Al2Si2O7 [C2/m]
functional: DFT-LDA
formation energy: -3.2 eV per atom
expt.: Al2Si2O7 (phase not stated): formation enthalpy -767.5 kcal/mol (298 K)

In3Al4P2As5 [Cm, no. 8]
functional: DFT (PBEsol)
formation energy: -0.3 eV per atom

Ag2Al2STe3 [C2, no. 5]
functional: MACE-MPA-0 (machine-learned potential)
formation energy: -0.5 eV per atom

RbK2OsO4 [I-4m2]
functional: hybrid DFT (HSE06)
remark: doubtful: it includes the strain energy of another functional's geometry
formation energy: -1.3 eV per atom

SiC (carborundum) [Amm2, no. 38]
functional: hybrid DFT (HSE06)
remark: doubtful: it includes the strain energy of another functional's geometry
formation energy: 0.2 eV per atom
expt.: SiC (β, F-43m): formation enthalpy -0.337 eV/atom (298.15 K)

ordered Sn0.25Si1.75C [Cm, no. 8]
functional: DFT (r2SCAN)
remark: doubtful: it includes the strain energy of another functional's geometry
formation energy: 0.4 eV per atom

MgAuP [P3m1]
functional: MACE-MPA-0 (machine-learned potential)
formation energy: -0.4 eV per atom

MnFe2Co2 [P3m1, no. 156]
functional: DFT (r2SCAN)
remark: doubtful: it includes the strain energy of another functional's geometry
formation energy: 0.4 eV per atom

Pd2Au8Ag [C2/m, no. 12]
functional: DFT (r2SCAN)
formation energy: -0.1 eV per atom

Cd6ZnSe3Te4 [Cm, no. 8]
functional: AM05
remark: doubtful: it includes the strain energy of another functional's geometry
formation energy: -0.5 eV per atom

W3Mo2S7Se3 [Cm, no. 8]
functional: optB88-vdW
formation energy: -0.9 eV per atom

KLi2As [R-3m, no. 166]
functional: hybrid DFT (HSE06)
formation energy: -0.7 eV per atom

Sr6AlGa3As8 [P1, no. 1]
functional: DFT (PBEsol)
formation energy: -0.9 eV per atom

Sc3Ga [Pm-3m]
functional: WC
remark: doubtful: it includes the strain energy of another functional's geometry
formation energy: -0.3 eV per atom

Au4InSb3 [Cm, no. 8]
functional: TM
remark: doubtful: it includes the strain energy of another functional's geometry
formation energy: -0.1 eV per atom

Ba5Co5O14 [P-3m1, no. 164]
functional: r2SCAN+rVV10
formation energy: -2.1 eV per atom

monoclinic lanthanum orthotantalate
functional: DFT-LDA
remark: doubtful: it includes the strain energy of another functional's geometry
formation energy: -3.6 eV per atom

LiBa2AgP2 [P-6m2, no. 187]
functional: WC
remark: doubtful: it includes the strain energy of another functional's geometry
formation energy: -0.9 eV per atom

Cu2HgSnSe3S [Cm, no. 8]
functional: DFT (PBEsol)
formation energy: -0.3 eV per atom

Hf3S4Se2 [P31m, no. 157]
functional: rVV10
formation energy: -1.6 eV per atom

MgAg3 [P6_3/mmc, no. 194]
functional: PET-OMat-S (machine-learned potential)
formation energy: -0.2 eV per atom

ordered Ta3.5Nb0.5N3 [C2/m, no. 12]
functional: DFT (PBEsol)
formation energy: -1.1 eV per atom

HoTlSe2 [R-3m, no. 166]
functional: SevenNet-0 (machine-learned potential)
formation energy: -1.4 eV per atom

Sr2Pt2Sn [C2/c, no. 15]
functional: rev-vdW-DF2
remark: doubtful: it includes the strain energy of another functional's geometry
formation energy: -0.8 eV per atom